## fifth transition state in the aqueous oxidation of the Si-H bond of SiH(NH2)2-H (a cluster model of hydrogen-rich nitride or polysilazane) by H2O2, 3 further explicit waters, etchant at 1 mol/L, multistep oxidation; at this point: H-O forms, Si-H breaks and O-O breaks
B3LYP-D4/C-PCM results
Si(central)–H(leaving) bond length: 1.602 Å
imag. freq. (abs. value): 707 1/cm